Computed values

| Crystal | Space group | Functional | Remark | Result |
|---|---|---|---|---|
| TiZrMo4 | F-43m, cubic | DFT-PBEsol | without LO-TO splitting | top zone-centre optical mode 351 cm-1 |
| Ga4Al2AsSb5 | P3m1 | DFT-HSE06 | - | calculated minimum direct band gap 0.231 eV |